DFT results

crystal & space group & system & functional & remark & surface energy [J/m²] \\
\hline
(110)-oriented Li$_{3}$AuZnAlAs$_{3}$ surface & C222$_{1}$ & - & r²SCAN & - & 0.57 \\
FeSi3 & P21/m & (001) surface, no spin & r²SCAN & - & 1.40 \\
(101)-oriented Sn$_{3}$As$_{4}$ surface & I$\bar{4}$2m & - & r2SCAN+rVV10 & may be polar & 0.70 \\
(011)-oriented CsGaSCl$_{2}$ surface & Pnma & - & r²SCAN & - & 0.13 \\
(01$\bar{1}$6)-oriented LiGaGeSi$_{4}$As$_{2}$ surface & P3m1 & - & r2SCAN+rVV10 & perhaps lowered by a distortion & 0.99 \\
(213)-oriented ordered Mg$_{0.5}$Cd$_{0.5}$I$_{2}$ surface & I$\bar{4}$ & - & r2SCAN+rVV10 & - & 0.27 \\
(001)-oriented CaSnTe$_{2}$ surface & P4/nmm & - & r2SCAN+rVV10 & - & 0.33 \\
Fe4CoAlSi4 & R3m & (11-20) surface & r²SCAN & - & 1.83 \\